C-doped Σ5 (210)[001] symmetric tilt grain boundary of bcc Nb (areal solute density 1/0.98 nm⁻²) was studied in DFT (PBEsol) (remark: the same calculation in r2SCAN missed its lab check), where its segregation energy from an interstitial site in bulk Nb (negative if bound) (most stable site) equals -0.95 eV.